Simulation summary

Si3GeN4SeO (P1) (P1 ordered phase, 42% dissimilar pairs) was studied in MACE-MPA-0 (machine-learned potential), where its energy relative to the P1 ordering with 46% unlike pairs equals 30.33 meV atom⁻¹.